First-principles data

At the DFT (r2SCAN) level, orthorhombic VSi (Cmcm, orthorhombic) shows a formation enthalpy of -0.42 eV/atom.
According to DFT (r2SCAN), rhombohedral Sn2SeS3 (R-3m, rhombohedral) has a formation enthalpy of -0.47 eV/atom.
According to r2SCAN+D4, monoclinic NBrO3 (C2, monoclinic) has a formation enthalpy of -0.01 eV/atom.
According to r2SCAN+rVV10, hexagonal BaHgPb (P6_3/mmc, hexagonal) has a formation enthalpy of -0.64 eV/atom.
According to DFT (r2SCAN), monoclinic Ac3ScO6 (P2_1/c, monoclinic) has a formation enthalpy of -3.60 eV/atom.
At the DFT (r2SCAN) level, trigonal HfO2 (P-3m1, trigonal) shows a formation enthalpy of -3.51 eV/atom. When HfO2 (monoclinic, P21/c) is measured, the formation enthalpy is -1144.7 kJ/mol, or -3.9547 eV/atom (298 K).
According to r2SCAN+rVV10, tetragonal LiCaTeI (P4/mmm, tetragonal) has a formation enthalpy of -1.59 eV/atom.
According to DFT (r2SCAN), hexagonal Ba5Zn2Ga3Pb (P-6m2, hexagonal) has a formation enthalpy of -0.51 eV/atom.